Calculated properties

[r2SCAN] Hf5GeN8 in R-3m: mean atomic volume = 12.7 Å^3/atom
[rev-vdW-DF2] tetragonal Co2FeScC in P4/mmm: mean atomic volume = 10.9 Å^3/atom
[r2SCAN] trigonal AlGaScN3 in P3m1, -1.5% biaxial strain in the (0001) plane: mean atomic volume = 9.5 Å^3/atom
[r2SCAN+D3(BJ)] cubic HgSrKP in F-43m: mean atomic volume = 27.7 Å^3/atom